bare Co(0001), bis(ethylcyclopentadienyl)ruthenium adsorbed on a full inhibitor layer of trimethoxy(propyl)silane (bound by Si(nPr)(OMe)3 → SiC6H15O3* + ½ H2; 1.4 per nm²), less one molecule per cell,, 1.47 nm² cell
functional: optB88-vdW//r2SCAN+rVV10
remark: not checked against measurements
molecular E_ads, negative for exothermic adsorption: -1.15 eV